According to PBEsol on HSE06 geometries, Sr on Al's site in wurtzite AlN [P63mc] (charge +2, spin 3/2, about Cs symmetry) (remark: the ground state is unsure) has a net spin on all the Al atoms of 0.05 electrons, a net spin on all the N atoms of 2.80 electrons and a net spin on all the Sr atoms of 0.15 electrons. According to PBEsol on HSE06 geometries, Cl on O's site next to Ge on Al's site in alpha-Al2O3 [R-3c] (charge +1, spin 1/2, about C1 symmetry) (remark: this charge is never the stable one) has a net spin on all the Al atoms of 0.03 electrons, a net spin on all the Cl atoms of 0.07 electrons, a net spin on all the Ge atoms of 0.36 electrons and a net spin on all the O atoms of 0.54 electrons.